Calculated properties

Formula; Symmetry; Theory; Result
Al₃Ir₄Ta; P4/mmm; r²SCAN; "density 14.87 g/cc; E_hull (compound itself excluded from the hull) 148 meV/atom; cohesive energy (E_coh) 6.72 eV per atom; density of states at the Fermi energy 0.64 per eV per atom"
CsSeH; R3m; HSE06+D3; "highest Γ-point phonon frequency without LO–TO splitting (HSE06) 2388 1/cm; HSE06 differential Raman cross section per unit volume of the most intense peak above 50 cm⁻¹ 205.6 10⁻⁹ per cm and steradian; fraction of the total integrated Raman intensity in the strongest peak (HSE06) 83 %; HSE06 Raman efficiency summed over all non-longitudinal modes above 50 cm⁻¹ 248.4 10⁻⁹ per cm and steradian; position of the strongest Raman peak (HSE06) 2388 1/cm"